Simulation summary

We ran r2SCAN+rVV10 on a full inhibitor layer of butanethiol (bound by BuSH → C4H9S* + ½ H2) on bare Ru(0001) (1.57 nm² cell, 5.7 molecules per nm²) and found that its mean length of the S-Ru bonds to the surface is 2.37 Å, its mean Bader charge of a molecule's largest adsorbed fragment is -0.35 e and its change in the cell's dipole moment from the uninhibited surface (positive if its positive end points outward) is 1.94 e Å.